Calculated properties

With B2GP-PLYP-D3(BJ)//ωB97X-D3(BJ), we obtain for the gas-phase dissociation CuCp(C2Me2) → Cu(C2Me2) + Cp (C2Me2: 2-butyne) (remark: not checked against measurements) a bond dissociation energy at 0 K of 3.75 eV.
Calculations on N on O's site in amorphous In-Ga-Zn oxide (In:Ga:Zn = 10:1:1) (at an O site originally bonded to In at 2.11 Å, In at 2.18 Å, In at 2.20 Å, In at 2.44 Å) with DFT-HSE06 (remark: a learned potential made the glass; not checked against measurements, and a related check on crystals missed; a single hole may be bound too weakly; one site in one model) yield an effective correlation energy U of -0.57 eV.
With PBE0-D3(BJ)//ωB97X-D3(BJ), we obtain for gaseous MoO(OMe)2 (name: dimethoxooxomolybdenum) (remark: not checked against measurements; a ground state's spin is unsure) a vertical ionization energy of 7.13 eV, an adiabatic ionization energy of 7.03 eV, a vertical electron affinity of 0.41 eV and an adiabatic electron affinity of 1.07 eV.
With LAK on r2SCAN geometries, we obtain for an H atom (of a hydroxyl; nearest O at 1.002 and 1.62 Å; its O has Zn at 2.01 Å (which has 4 O), Zn at 2.02 Å (5 O), In at 2.17 Å (6 O)) at an O vacancy holding two H (charge +2; as one H on metal and a hydroxyl; the missing O was bonded to 1 In, 1 Ga and 1 Zn; nearest metals Ga at 1.8 Å, In at 2.4 Å, Zn at 2.5 Å, Zn at 3.0 Å and Ga at 3.6 Å) in non-crystalline InGaZnO4 (remark: such values missed their lab check, which had only other elements; a learned potential made the glass) a quadrupole coupling C_Q of ²H of 0.184 MHz and a field-gradient asymmetry η of 0.02.
Calculations on the reaction O-AlMe2* + O3 → O-AlMe(CH2-OOOH)* (oxidant's insertion; following O-H* + AlMe3 → O-AlMe2* + CH4; the grafted Al is bonded to one O and one OH of the surface) on α-cristobalite SiO2(101) with 4.9 single silanols per nm² (1.63 nm² cell) with transition-state theory on rev-vdW-DF2//r2SCAN+rVV10 (remark: not checked against measurements; a lower path may exist; one determinant describes ozone poorly) yield a log10 of the rate of crossing the barrier in s⁻¹ (from the gas at 1 Torr, per free site, 100 °C) of -3.4, a log10 of the rate of crossing the barrier in s⁻¹ (from the gas at 1 Torr, per free site, 200 °C) of -2.2, a log10 of the rate of crossing the barrier in s⁻¹ (from the gas at 1 Torr, per free site, 300 °C) of -1.5, a log10 of the rate of crossing the barrier in s⁻¹ (from the gas at 1 Torr, per free site, 400 °C) of -0.9, a log10 of the rate constant of crossing the barrier in s⁻¹ (from the adsorbed state, 100 °C) of 1.7 and a log10 of the rate constant of crossing the barrier in s⁻¹ (from the adsorbed state, 200 °C) of 3.9.
With harmonic transition-state theory on optB88-vdW//rev-vdW-DF2, we obtain for the reaction Mo((CH3)3CN)2Cl2* → Mo((CH3)3CN)Cl2* + (CH3)3CN* on Mo(110) (remark: the same calculation in rev-vdW-DF2 missed its lab check on barriers; a bond is so stretched that an adsorbate may be little more than its pieces; the barrier may be far too high, as the path may not begin at the reactant's lowest pose; it probably has a faster way to split; further bonds break past the saddle) a log10 of the backward rate constant in s⁻¹ (300 °C, per site at unit coverages) of 3.3.
Calculations on an Ir-for-In substitution in bixbyite In2O3 (charge 0, on the In site with 6 O at 2.18 Å, atom: O with 1 Ir at 2.09 Å and 3 In at 2.16 to 2.22 Å, 2.1 Å from the defect) with PBEsol ΔSCF on r2SCAN geometries (remark: such values missed their lab check) yield a core-level O 1s binding-energy shift (relative to the perfect crystal) of 0.23 eV.
With rev-vdW-DF2, we obtain for an ordered monolayer of the phosphonic acid C6H7O3P (R-PO(OH)2 → RPO3H* + ½ H2, R = phenyl) on bare W(110) surface (2-molecule cell, 4.04 molecules/nm²) a mean number of bonds to the surface of 3 per molecule and a mean bond length from the molecule's O to the surface's W of 2.27 Å.
With LAK on r2SCAN geometries, we obtain for Si-doped InAs (F-43m, 2.8×10²⁰ cm⁻³, 1.56% of As sites substituted) (ordered neutral dopants, r2SCAN+rVV10 lattice parameters of the pristine host, spin-orbit coupling neglected) (remark: not checked against measurements) a Fermi level below the valence band edge of 0.107 eV and a Fermi level below the conduction band edge of 0.679 eV.
With optB88-vdW//r2SCAN+rVV10, we obtain for H2 adsorbed on a full inhibitor layer of (dimethylamino)trimethylsilane (bound by SiMe3(NMe2) + H* → SiC3H9* + C2H7N; 3.9 per nm²) on amorphous Ta2O5 film surface with an areal OH density of 4.7/nm² (1.27 nm² surface unit cell) (remark: r2SCAN+rVV10 missed its lab check on layers' densities and losses; one patch of a glass that a learned potential made; the slab has a lower form) a molecular adsorption energy (negative if bound) of -0.10 eV.
Calculations on the reaction TaCl5 → TaCl4* + Cl* (dissociative adsorption) on Ru(0001) clean surface (surface cell area 1.01 nm²) with transition-state theory on RPBE//r2SCAN+rVV10 (remark: r2SCAN+rVV10 missed its lab check on barriers) yield a log10 of the rate constant of crossing the barrier in s⁻¹ (from the adsorbed state, 100 °C) of 10.7, a log10 of the rate constant of crossing the barrier in s⁻¹ (from the adsorbed state, 200 °C) of 11.0, a log10 of the rate constant of crossing the barrier in s⁻¹ (from the adsorbed state, 300 °C) of 11.3 and a log10 of the rate constant of crossing the barrier in s⁻¹ (from the adsorbed state, 400 °C) of 11.5.
Calculations on wurtzite AlN doped with O (12.5% of anion sites), charge-compensated by cation vacancies (4.17% of cation sites) (supercell of Al46N42O6, σij = 0 for all components) with DFT-r2SCAN yield a longitudinal sound speed along c at open circuit of 10.77 km/s.
Calculations on a vacuum-separated ZrO2 (-101) slab containing 8 cation layers and constructed from the monoclinic structure (space group P21/c) (-1.5% in-plane biaxial strain, unpassivated) with r2SCAN+rVV10 (remark: not checked against measurements) yield a spacing between cation layers 1 and 2 (counted from the surface, mean of both faces) of 1.894 Å, a spacing between cation layers 2 and 3 (counted from the surface, mean of both faces) of 2.060 Å, a spacing between cation layers 3 and 4 (counted from the surface, mean of both faces) of 2.059 Å and a spacing between cation layers 4 and 5 (counted from the surface, mean of both faces) of 2.021 Å.
Calculations on the reaction [C5H7O2]* + HfCl4 → Cl* + [C5H7O2]HfCl3* at a full inhibitor layer of acetylacetone (enol) (bound by Hacac + OH* → C5H7O2* + H2O; 3.3 per nm²) on amorphous HfO2 film surface with an areal OH density of 6.7/nm² (1.19 nm² periodic slab, gas held at 10 Pa) with transition-state theory on optB88-vdW//r2SCAN+rVV10 (remark: not checked against measurements; from a constrained structure, not a true saddle; in the adsorbed product the ligand only bridges to the surface; one patch of a glass that a learned potential made; the product can fall back, so it assumes a further step that takes 1 s; the top may be a constrained point on the way into the layer; with estimated vibrations) yield a log10 of the net rate per site in s⁻¹, ignoring competing reactions (150 °C) of 3.7, a log10 of the net rate per site in s⁻¹, ignoring competing reactions (250 °C) of 2.2 and a log10 of the net rate per site in s⁻¹, ignoring competing reactions (350 °C) of -0.4.
With r2SCAN+rVV10, we obtain for polar Pca2₁ ZrO2 containing Ba on 3.12% of cation sites together with compensating O-site vacancies on 1.56% of O sites (coherent with the (001) plane of the polar phase at +1% biaxial strain, in its own most stable orientation, one SQS supercell (Zr31BaO63)) (remark: not checked against measurements) a shortest edge of the pseudocubic cell of 5.043 Å, a middle edge of the pseudocubic cell of 5.113 Å and a longest edge of the pseudocubic cell of 5.344 Å.
With LC-ωPBE-D3(BJ)/SMD//B3LYP-D4, we obtain for the aqueous cleavage of the In-O bond of In(OH)2(H2O)-OZn(OH)(H2O)2 (a cluster model of an oxide of In, Ga, Zn or Sn, such as IGZO or ITO) by HCl (microsolvated by 3 additional H2O, c(preassociated etchant) = 1 mol/L, entering ligand first adds to the metal center) (remark: this method missed its lab check; the change with temperature is unreliable; the metal has fewer neighbors than in many solids, so may react far more easily than its film; the metal may hold too few waters; ωB97M-V's barriers on metals are below measured ones; forms with a further bridge, which can be much lower, were left out) a log10 of the Eyring rate per bond in s⁻¹ (80 °C, 1 mol/L of preassociated etchant) of 8.9.
With r2SCAN+rVV10//rev-vdW-DF2, we obtain for Ta(CO)4 on the Si-terminated (10-12) surface of TaSi2 (remark: the same calculation in rev-vdW-DF2 missed its lab check; the surface itself rearranges) a formation energy (against Ta(s), CH4(g), H2O(g) and H2(g)) of 7.01 eV.
With PBEsol on rescaled r2SCAN geometries (VASP), we obtain for Si-site B at the (111) ISF in Si (Fd-3m) (0 charge state, its own carrier present, heavy-doping regime) (remark: not checked against measurements; may be wrong, to judge by measurements) a segregation energy (on the site nearest the fault plane, negative if bound) of -0.007 eV and a segregation energy (on the lowest site near the fault, negative if bound) of -0.033 eV.
With r2SCAN+rVV10, we obtain for an originally pristine β-phase Si3N4(10-10) surface that has adsorbed 3.0 HCl per square nanometer (surface unit cell of 1.32 nm²) (remark: a rebuilt layer, which a real surface needn't reach) a mean Bader charge before the modification (surface N bonded to 1 H of the added atoms) of -2.28 e, a mean Bader charge after the modification (surface N bonded to 1 H of the added atoms) of -2.03 e, a mean length of the intact back bonds to Si before the modification (surface N bonded to 1 H of the added atoms) of 1.614 Å and a mean length of the intact back bonds to Si after the modification (surface N bonded to 1 H of the added atoms) of 1.699 Å.
With PBE0-D3(BJ)//ωB97X-D3(BJ), we obtain for the gas-phase dissociative ionization e⁻ + Se(iPr)Cl → Se(iPr)⁺ + Cl + 2 e⁻ (remark: not checked against measurements) a thermochemical threshold energy at 0 K of 11.21 eV.
Calculations on e + SeH(NCO) → NCO + SeH+ + 2e (dissociative ionization, gas phase) with CCSD(T)//ωB97X-D3(BJ) (remark: not checked against measurements) yield a thermochemical threshold energy at 0 K of 12.23 eV.
With r2SCAN-D4/SMD//B3LYP-D4, we obtain for Si nitride Si-N scission by HCl (Si(NHSiH3)2F-NHSiH3 cluster, aqueous phase) (associative route in 1 M pre-associated etchant with 3 extra explicit solvent waters) (remark: this method missed its lab check; ωB97M-V's Si-N barriers are far below those from measured etch rates) a Gibbs energy barrier at 25 °C (largest rise from the reactants or any minimum reached first, even off the path) of 89.1 kJ/mol and a log10 of the Eyring rate per bond in s⁻¹ (25 °C, 1 mol/L of preassociated etchant) of -2.8.
Calculations on the reaction RhCp(CO)2* → Rh(cyclo[CCHCHCHCH])(CO)2* + H* on Rh(111) precovered with 5.7 CO per nm² (1.57 nm² surface supercell) with rev-vdW-DF2 (remark: this method missed its lab check on clean surfaces' barriers; the barrier may be too high, as the path starts above the reactants' lowest state) yield an activation barrier from the adsorbed reactant of 0.80 eV, a reverse activation barrier from the separately adsorbed products of 1.27 eV and an energy of the transition state relative to the gas-phase reactant of -2.59 eV.
Calculations on gaseous Mn(O2CH)2⁺ (quintet, cation of: bis(formato)manganese) with ωB97X-D3(BJ) yield a zero-point energy of 1.327 eV.
Calculations on gaseous TeO3 (name: tellurium trioxide) with PBE0-D3(BJ)//ωB97X-D3(BJ) (remark: not checked against measurements) yield a vertical ionization energy of 12.25 eV, an adiabatic ionization energy of 11.30 eV, a vertical electron affinity of 2.51 eV and an anion vertical detachment energy of 4.44 eV.
With harmonic transition-state theory on r2SCAN+rVV10//rev-vdW-DF2, we obtain for the elementary step SiH3CH3* → SiH2CH3* + H* on the Ni-terminated (100) surface of δ-Ni2Si (axes b < a < c) (remark: the same calculation in rev-vdW-DF2 missed its lab check on barriers; it probably has a faster way to split) a log10 of the forward rate constant in s⁻¹ (200 °C) of 11.2, a log10 of the forward rate constant in s⁻¹ (300 °C) of 11.6, a log10 of the forward rate constant in s⁻¹ (400 °C) of 11.8, a log10 of the backward rate constant in s⁻¹ (300 °C, per site at unit coverages) of 6.5 and a log10 of the reaction probability per collision from the gas (300 °C) of 0.0.
Calculations on the gas-phase dissociative ionization e⁻ + SiH3CH2SiH2Me → SiH2Me⁺ + CH2SiH3 + 2 e⁻ (parent molecule: 1,3-disilabutane) with PBE0-D3(BJ)//ωB97X-D3(BJ) (remark: not checked against measurements) yield a thermochemical threshold energy at 0 K of 11.09 eV.
With HSE06 on r2SCAN geometries, we obtain for an In atom (neighbours O at 2.10, 2.12, 2.14, 2.24, 2.46 and 2.50 Å; nearest metal Zn at 3.05 Å; 4.4 Å from the defect) at an O vacancy (charge +1; the missing O was bonded to 1 In and 2 Zn; nearest metals Zn at 1.6 Å, Zn at 1.7 Å, Zn at 2.7 Å, In at 3.0 Å and In at 3.1 Å) in amorphous In-Ga-Zn oxide (In:Ga:Zn = 1:1:4) (remark: a learned potential made the glass; it may ionize in a larger cell; this form is never the stable one in HSE06) a net s spin on the atom (in its PAW sphere) of 0.001 electrons, a net p spin on the atom (in its PAW sphere) of 0.000 electrons and a net d spin on the atom (in its PAW sphere) of 0.000 electrons.
Calculations on the aqueous Si(OSiH3)F2-OSiH3 + HF + H3O⁺ reaction (Si–O cleavage, SiO2 cluster model) (associative route in 1 M pre-associated etchant with 3 extra explicit solvent waters) with LC-ωPBE-D3(BJ)/SMD//B3LYP-D4 (remark: this method missed its lab check) yield a Gibbs energy barrier at 25 °C (largest rise from the reactants or any minimum reached first) of 53.2 kJ/mol and a log10 of the Eyring rate per bond in s⁻¹ (25 °C, 1 mol/L of preassociated etchant) of 3.5.
Calculations on a Si dangling bond with threefold C back-bonding near the nitrided SiO2/4H-SiC interfaces on the polar c-plane faces (0.7 Å into the 4H-SiC from interface 1, the Si face, (0001), of 4H-SiC against nitrided SiO2, total charge 0, reaction: Si• + HF → Si-F + H) with HISS (remark: one path at one site in one model; the products have a lower arrangement; not checked against measurements) yield a reverse barrier of 1.19 eV.
Calculations on one Sn atom on a perfect, vacancy-free 1T-HfSe2 ML sheet (freestanding) with RPBE on r2SCAN+rVV10 geometries (remark: not checked against measurements; may not be converged; assumes that the spin changes freely) yield a barrier to pass through the sheet from where it lands of 3.17 eV.
Calculations on the band of the Ge-H stretch of GeH bonded to three Ge (12 modes per cell) on (110) face of germanium with one hydrogen atom chemisorbed on each outermost atom (1.4 nm² supercell) with r2SCAN+rVV10 yield a harmonic wavenumber of the band's lowest mode of 2042 cm-1 and a harmonic wavenumber of the band's highest mode of 2065 cm-1.